DFT results

## CaSnCl4 (C2/m)
DFT-LDA results
remark: doubtful: it includes the strain energy of another functional's geometry
formation enthalpy: -1.86 eV/atom

## Mg4Pd3Au (R-3m)
PET-MAD-S 1.6 (machine-learned potential) results
formation enthalpy: -0.70 eV/atom

## BiSb2Te4 (R-3m)
rVV10 results
formation enthalpy: -0.10 eV/atom

## Sn2CdBi2 (I4/mmm)
r2SCAN meta-GGA results
formation enthalpy: 0.24 eV/atom

## Rb3KIn4Sb4H4 (R3m)
HSE06 hybrid DFT results
formation enthalpy: -0.34 eV/atom

## CBr2OS (P2_1/c)
HSE06+D3(BJ) results
formation enthalpy: -0.42 eV/atom

## Pb2SiC (R3m)
AM05 results
remark: doubtful: it includes the strain energy of another functional's geometry
formation enthalpy: 0.65 eV/atom

## Na2InH5 (P4/mmm)
DFT (PBEsol) results
formation enthalpy: 0.09 eV/atom